First-principles data

With GLLB-SC, we obtain for an isolated sheet of 3R-molybdenum(IV) selenide (1L nanosheet) a direction-averaged hole mass m<sub>h</sub> (harmonic mean) of 0.656 m0.
Calculations on ordered InAl<sub>0.5</sub>Ga<sub>0.5</sub>O<sub>3</sub> [R3] with r2SCAN (remark: doubtful) yield a direction-averaged hole mass m<sub>h</sub> (harmonic mean) of 1.714 m0.
Calculations on Ca4Bi2O [I4/mmm] with PBE yield a direction-averaged hole mass m<sub>h</sub> (harmonic mean) of 0.179 m0.
With PBEsol, we obtain for ordered AlP<sub>0.5</sub>As<sub>0.5</sub> [Cm] a direction-averaged hole mass m<sub>h</sub> (harmonic mean) of 0.291 m0.